{"compound": "cubic SrF2 (110) on orthorhombic SrBi2Ta2O9 (110)", "method": "r2SCAN+rVV10", "W_sep [J/m²]": 1.22, "d_min (film–substrate) [Å]": 2.03, "interface dipole Δ [eV]": -1.68}